Q: What does RPBE//rev-vdW-DF2 give for the reaction H2O* + F* → HF* + OH* on Cu(111) (remark: not checked against measurements)?
A: The reaction energy at infinite separation of the adsorbed species is 0.20 eV.